Simulation summary

[r2SCAN] YNi4ZnAl2 (space group R-3m, no. 166): absorptive part of the interband relative permittivity at 3 eV = 7.2, absorptive part of the interband relative permittivity at 5 eV = 6.2
[r2SCAN] Ti2VAlC (space group P4/mmm): absorptive part of the interband relative permittivity at 3 eV = 15, absorptive part of the interband relative permittivity at 5 eV = 10
[r2SCAN] platinum monogermanide (space group C2/m, no. 12): absorptive part of the interband relative permittivity at 0.5 eV = 26, absorptive part of the interband relative permittivity at 0.75 eV = 26, absorptive part of the interband relative permittivity at 1 eV = 26, absorptive part of the interband relative permittivity at 1.25 eV = 27, absorptive part of the interband relative permittivity at 1.5 eV = 22, absorptive part of the interband relative permittivity at 2 eV = 18
[r2SCAN] CaAg2Ga4 (space group C2/m, no. 12): absorptive part of the interband relative permittivity at 0.5 eV = 71, absorptive part of the interband relative permittivity at 0.75 eV = 50, absorptive part of the interband relative permittivity at 1 eV = 44, absorptive part of the interband relative permittivity at 1.25 eV = 41, absorptive part of the interband relative permittivity at 1.5 eV = 36, absorptive part of the interband relative permittivity at 2 eV = 25
[r²SCAN+rVV10] CaBi2 (space group Cmcm, no. 63): absorptive part of the interband relative permittivity at 0.5 eV = 41, absorptive part of the interband relative permittivity at 0.75 eV = 37, absorptive part of the interband relative permittivity at 1 eV = 33, absorptive part of the interband relative permittivity at 1.25 eV = 26, absorptive part of the interband relative permittivity at 1.5 eV = 23, absorptive part of the interband relative permittivity at 2 eV = 18
[r2SCAN] TiNb2Pd (space group P4mm): absorptive part of the interband relative permittivity at 0.5 eV = 79, absorptive part of the interband relative permittivity at 0.75 eV = 84, absorptive part of the interband relative permittivity at 1 eV = 62, absorptive part of the interband relative permittivity at 1.25 eV = 44, absorptive part of the interband relative permittivity at 1.5 eV = 40, absorptive part of the interband relative permittivity at 2 eV = 29
[r²SCAN+rVV10] La3PSe2 (space group P-3m1): absorptive part of the interband relative permittivity at 3 eV = 4.0, absorptive part of the interband relative permittivity at 5 eV = 6.2
[r2SCAN] Nb12Zn3Sn (space group Pmmm): absorptive part of the interband relative permittivity at 3 eV = 20, absorptive part of the interband relative permittivity at 5 eV = 10
[r2SCAN] Ca12PdZn6 (space group Im-3, no. 204): absorptive part of the interband relative permittivity at 3 eV = 2.9, absorptive part of the interband relative permittivity at 5 eV = 2.6
[r2SCAN] TiRhSn (space group P63/mmc, no. 194): absorptive part of the interband relative permittivity at 3 eV = 15, absorptive part of the interband relative permittivity at 5 eV = 10
[r2SCAN] La3PdAu2 (space group Cmmm, no. 65): absorptive part of the interband relative permittivity at 3 eV = 6.9, absorptive part of the interband relative permittivity at 5 eV = 12
[r2SCAN] Ba3LaTa2O9 (space group P-3m1, no. 164): absorptive part of the interband relative permittivity at 0.5 eV = 0.81, absorptive part of the interband relative permittivity at 0.75 eV = 0.22, absorptive part of the interband relative permittivity at 1 eV = 0.54, absorptive part of the interband relative permittivity at 1.25 eV = 1.4, absorptive part of the interband relative permittivity at 1.5 eV = 1.0, absorptive part of the interband relative permittivity at 2 eV = 0.23
[r2SCAN] Y4Rh2CuGa (space group P4/mmm): absorptive part of the interband relative permittivity at 0.5 eV = 74, absorptive part of the interband relative permittivity at 0.75 eV = 32, absorptive part of the interband relative permittivity at 1 eV = 19, absorptive part of the interband relative permittivity at 1.25 eV = 13, absorptive part of the interband relative permittivity at 1.5 eV = 8.4, absorptive part of the interband relative permittivity at 2 eV = 7.6
[r2SCAN] MgMoNi6 (space group P4/mmm, no. 123): absorptive part of the interband relative permittivity at 3 eV = 16, absorptive part of the interband relative permittivity at 5 eV = 5.6
[r2SCAN] Zr6Co2Rh (space group Immm): absorptive part of the interband relative permittivity at 3 eV = 18, absorptive part of the interband relative permittivity at 5 eV = 10
[r2SCAN] η-carbide W3Ni3C: absorptive part of the interband relative permittivity at 3 eV = 19, absorptive part of the interband relative permittivity at 5 eV = 11
[r2SCAN] ZrNbMo (space group I4mm, no. 107): absorptive part of the interband relative permittivity at 0.5 eV = 132, absorptive part of the interband relative permittivity at 0.75 eV = 55, absorptive part of the interband relative permittivity at 1 eV = 33, absorptive part of the interband relative permittivity at 1.25 eV = 23, absorptive part of the interband relative permittivity at 1.5 eV = 21, absorptive part of the interband relative permittivity at 2 eV = 33
[r2SCAN] Pd3AuZn4 (space group P4/mmm, no. 123): absorptive part of the interband relative permittivity at 0.5 eV = 94, absorptive part of the interband relative permittivity at 0.75 eV = 38, absorptive part of the interband relative permittivity at 1 eV = 20, absorptive part of the interband relative permittivity at 1.25 eV = 9.5, absorptive part of the interband relative permittivity at 1.5 eV = 7.5, absorptive part of the interband relative permittivity at 2 eV = 5.9
[r2SCAN] RuRhPt2 (space group I-4m2, no. 119): absorptive part of the interband relative permittivity at 3 eV = 16, absorptive part of the interband relative permittivity at 5 eV = 4.1
[r2SCAN] FePd2Au2 (space group I4/mmm, no. 139): absorptive part of the interband relative permittivity at 0.5 eV = 101, absorptive part of the interband relative permittivity at 0.75 eV = 49, absorptive part of the interband relative permittivity at 1 eV = 42, absorptive part of the interband relative permittivity at 1.25 eV = 38, absorptive part of the interband relative permittivity at 1.5 eV = 28, absorptive part of the interband relative permittivity at 2 eV = 16
[r2SCAN] Ti2Rh3Ir3 (space group Pm, no. 6): absorptive part of the interband relative permittivity at 0.5 eV = 71, absorptive part of the interband relative permittivity at 0.75 eV = 48, absorptive part of the interband relative permittivity at 1 eV = 34, absorptive part of the interband relative permittivity at 1.25 eV = 31, absorptive part of the interband relative permittivity at 1.5 eV = 35, absorptive part of the interband relative permittivity at 2 eV = 39
[r²SCAN+rVV10] TiNbTe4 (space group P2/m, no. 10): absorptive part of the interband relative permittivity at 0.5 eV = 33, absorptive part of the interband relative permittivity at 0.75 eV = 22, absorptive part of the interband relative permittivity at 1 eV = 18, absorptive part of the interband relative permittivity at 1.25 eV = 14, absorptive part of the interband relative permittivity at 1.5 eV = 12, absorptive part of the interband relative permittivity at 2 eV = 6.7
[r2SCAN] Sc2Ru5B2As (space group P4/mbm, no. 127): absorptive part of the interband relative permittivity at 0.5 eV = 75, absorptive part of the interband relative permittivity at 0.75 eV = 33, absorptive part of the interband relative permittivity at 1 eV = 24, absorptive part of the interband relative permittivity at 1.25 eV = 17, absorptive part of the interband relative permittivity at 1.5 eV = 13, absorptive part of the interband relative permittivity at 2 eV = 19
[r2SCAN] Ni2InGa (space group P63/mmc): absorptive part of the interband relative permittivity at 0.5 eV = 46, absorptive part of the interband relative permittivity at 0.75 eV = 13, absorptive part of the interband relative permittivity at 1 eV = 7.9, absorptive part of the interband relative permittivity at 1.25 eV = 16, absorptive part of the interband relative permittivity at 1.5 eV = 12, absorptive part of the interband relative permittivity at 2 eV = 14
[r2SCAN] Pt6TlSn (space group P4/mmm, no. 123): absorptive part of the interband relative permittivity at 3 eV = 18, absorptive part of the interband relative permittivity at 5 eV = 7.3
[r2SCAN] Dy2Rh3Si5 (space group Ibam, no. 72): absorptive part of the interband relative permittivity at 3 eV = 12, absorptive part of the interband relative permittivity at 5 eV = 10
[r2SCAN] Zr2Sb (space group I4/mmm): absorptive part of the interband relative permittivity at 3 eV = 11, absorptive part of the interband relative permittivity at 5 eV = 11
[r2SCAN] YBi2Cu2O4Se2 (space group I4/mmm, no. 139): absorptive part of the interband relative permittivity at 3 eV = 3.6, absorptive part of the interband relative permittivity at 5 eV = 5.7
[r2SCAN] ScPd12Sn3 (space group P4/mmm): absorptive part of the interband relative permittivity at 3 eV = 13, absorptive part of the interband relative permittivity at 5 eV = 6.7
[r2SCAN] La2YZnO (space group P4/mmm): absorptive part of the interband relative permittivity at 3 eV = 6.6, absorptive part of the interband relative permittivity at 5 eV = 5.7
[r2SCAN] MnCo2ZnC (space group P4/mmm): absorptive part of the interband relative permittivity at 0.5 eV = 35, absorptive part of the interband relative permittivity at 0.75 eV = 33, absorptive part of the interband relative permittivity at 1 eV = 25, absorptive part of the interband relative permittivity at 1.25 eV = 16, absorptive part of the interband relative permittivity at 1.5 eV = 14, absorptive part of the interband relative permittivity at 2 eV = 17
[r2SCAN] PdAsSe (space group P213, no. 198): absorptive part of the interband relative permittivity at 0.5 eV = 68, absorptive part of the interband relative permittivity at 0.75 eV = 45, absorptive part of the interband relative permittivity at 1 eV = 12, absorptive part of the interband relative permittivity at 1.25 eV = 18, absorptive part of the interband relative permittivity at 1.5 eV = 19, absorptive part of the interband relative permittivity at 2 eV = 14